Computed values

| compound | symmetry | theory | result | measured |
|---|---|---|---|---|
| epsilon-Ag3Sn | Pmmn, no. 59 | PBEsol+SOC | ρ_a(300 K) 7.5 uOhm cm; resistivity ρ_b at T = 300 K 9.3 uOhm cm; resistivity ρ_c at T = 300 K 11 uOhm cm | resistivity = 12.5 μΩ cm (Cu3Ti type (oP8)) |
| YAgSn | P63mc | PBEsol+SOC | ρ_a(300 K) 22 uOhm cm; resistivity ρ_c at T = 300 K 60 uOhm cm | - |
| VW4Si10 | I4/mmm | r²SCAN | ρ_a(300 K) 18 uOhm cm; resistivity ρ_c at T = 300 K 38 uOhm cm | - |
| Y2Pt2In | P4/mbm, no. 127 | r²SCAN | ρ_a(300 K) 34 uOhm cm; resistivity ρ_c at T = 300 K 34 uOhm cm | - |
| D024 TiPd3 | P63/mmc | r²SCAN | ρ_a(300 K) 37 uOhm cm; resistivity ρ_c at T = 300 K 33 uOhm cm | - |
| Ti2InN | P63/mmc | r²SCAN | ρ_a(300 K) 33 uOhm cm; resistivity ρ_c at T = 300 K 36 uOhm cm | - |
| Mn2As | P4/nmm, no. 129 | PBEsol | ρ_a(300 K) 130 uOhm cm; resistivity ρ_c at T = 300 K 420 uOhm cm | - |
| Fe4Al3 | I4/mmm, no. 139 | PBEsol | ρ_a(300 K) 40 uOhm cm; resistivity ρ_c at T = 300 K 170 uOhm cm | - |
| Sc2InS | R3m | r²SCAN | ρ_a(300 K) 27 uOhm cm; resistivity ρ_c at T = 300 K 59 uOhm cm | - |
| eta-AuSn4 | Ccce, no. 68 | r²SCAN | ρ_a(300 K) 30 uOhm cm; resistivity ρ_b at T = 300 K 33 uOhm cm; resistivity ρ_c at T = 300 K 33 uOhm cm | - |
| Ca2Pt3ZnSi4 | P-4m2 | PBEsol+SOC | ρ_a(300 K) 21 uOhm cm; resistivity ρ_c at T = 300 K 49 uOhm cm | - |
| C14 Laves phase YbMg2 | - | r²SCAN | ρ_a(300 K) 13 uOhm cm; resistivity ρ_c at T = 300 K 13 uOhm cm | - |